DFT results

Within DFT (r2SCAN), cubic Lu4C3 [I-43d] (temperature: 300, carriers: electrons, doping: 19) is found to have a polar phonon's effective energy of 38 meV and a longitudinal modulus, as AMSET was given it of 158 GPa. Within phonons at Γ and the response to a field (r2SCAN+rVV10), tetragonal CaSn4Te5 [I4/m] (temperature: 600, bands: hse06, carriers: holes, doping: 19) is found to have a polar phonon's effective energy of 15 meV. Li6SnGeSb6Te14 [R3] (temperature: 600, bands: hse06, carriers: electrons, doping: 19) was studied in phonons at Γ and the response to a field (r2SCAN), where its polar phonon's effective energy equals 17 meV.